We ran r2SCAN+rVV10 on KAgYBr6 (space group C2, monoclinic) and found that its net moment is 0.0 μB per atom.
When La2Co5Si4 (space group Fmmm, orthorhombic) is calculated with DFT-r2SCAN, the net moment is 0.4 μB per atom.
When Ni3Pt (space group Pmm2) is calculated with DFT-r2SCAN, the net moment is 0.7 μB per atom. Experimentally, Ni0.75Pt0.25 (alloy) has a saturation moment per atom of 0.44 μB.
When GdHI (space group R-3m, rhombohedral) is calculated with r2SCAN+rVV10, the net moment is 0.0 μB per atom.